Computed values

[DFT-PBEsol] Pd-Sn compound Pd5Sn (C2/m), -1.5% (010) biaxial strain (remark: without LO-TO splitting): highest optical phonon frequency at Γ = 222 cm^-1
[PBE0-1/3] Co4As2P2SeS3 (P1): incompressibility = 144 GPa
[DFT-HSE06] Mn-Co-Sn compound Mn2CoSn (F-43m), -1% (111) biaxial strain: volume per atom = 15 Å3/atom
[optB88-vdW] LiHg2TlSe2S2 (C2): isotropic aggregate V_S = 1.352 km/s, Debye temperature (elastic) = 150.0 K
[DFT-HSE06] Sc-Ag-Zn compound ScAg2Zn3 (P6/mmm) (remark: without LO-TO splitting): highest optical phonon frequency at Γ = 258 cm^-1
[DFT-r2SCAN] MgCaS2 (magnesium calcium sulfide) (R-3m) (remark: without LO-TO splitting): highest optical phonon frequency at Γ = 317 cm^-1
[DFT-PBEsol] WCu2Ag (P4/mmm), on the lattice of WPd2Ag: ab-plane ρ × λ = 8.939 10⁻¹⁶ Ω m², (ρλ)_c = 17.65 10⁻¹⁶ Ω m²
[PET-OMAD-S (machine-learned potential)] LaSbS2F2 (Pmn21), +0.75% biaxial strain in the (001) plane: energy difference ΔE with respect to the unstrained lattice = 1.050 meV/atom, half-trace of the in-plane stress tensor (compression negative) = 1.111 GPa